Calculated properties

Formula & System & Theory & Remark & log10 of the net rate per site in s⁻¹ at 150 °C, ignoring competing reactions & log10 of the net rate per site in s⁻¹ at 250 °C, ignoring competing reactions & log10 of the net rate per site in s⁻¹ at 350 °C, ignoring competing reactions & log10 of the net rate per site in s⁻¹ at 450 °C, ignoring competing reactions \\
\hline
amorphous HfO$_2$ surface with an OH density of 6.7 nm⁻² & reaction Mo(cht)(CO)3 → Mo(cht)(CO)2* + CO (Mo(cht)(CO)3 = tricarbonyl(cycloheptatriene)molybdenum), surface cell area 1.19 nm², p = 10 Pa & transition-state theory on r2SCAN+rVV10 & this method missed its lab check on sticking probabilities; one patch of a glass that a learned potential made; the saddle may be that of another motion & -8.0 & -6.9 & -6.2 & -5.6 \\
amorphous SiO$_2$ surface with an OH density of 4.1 nm⁻² & reaction C5H10F3OSi* + H* → C5H11F3OSi at a full inhibitor layer of (dimethylamino)dimethyl(3,3,3-trifluoropropyl)silane (bound by SiMe2(C2H4CF3)(NMe2) + H* → SiC5H10F3* + C2H7N; 2.1 per nm²), A = 1.45 nm² per cell & transition-state theory on ωB97M-V//r2SCAN+rVV10 & r2SCAN+rVV10 missed its lab check on layers' densities and losses; no saddle was found; one patch of a glass that a learned potential made; the reference surface relaxed to a lower form; the slab has a lower form & -15.5 & -8.8 & -4.3 & -1.1 \\